Computed values

## La10C2O3N5(101) surface in C2/m
r2SCAN+rVV10 results
work function: 2.21 eV

## CuV(101) surface in P4/nmm
DFT-r2SCAN results
work function: 3.45 eV

## InZnRh2(211) surface in Fm-3m
r2SCAN+rVV10 results
work function: 4.58 eV

## TiWMn2Fe2Si2 in I-42d, (110) surface, no spin
DFT-r2SCAN results
work function: 4.63 eV

## Mn4GeP(012) surface in Pnma
DFT-r2SCAN results
work function: 4.22 eV

## AlRh(010) surface in Pnma
DFT-r2SCAN results
work function: 4.20 eV

## LaCoGe in P4/nmm, (001) surface
DFT-r2SCAN results
work function: 2.00 eV

## Pt6Cu3H in Pmmn, (031) surface
DFT-r2SCAN results
work function: 5.43 eV

## TiGeSi(100) surface in Fdd2
DFT-r2SCAN results
work function: 3.78 eV

## GaCo3(10-10) surface in P63/mmc
DFT-r2SCAN results
work function: 4.73 eV

## Zn3SbTe2(100) surface in Cmc21
DFT-r2SCAN results
work function: 5.44 eV

## IrMnB(111) surface in Cmcm
DFT-r2SCAN results
work function: 4.86 eV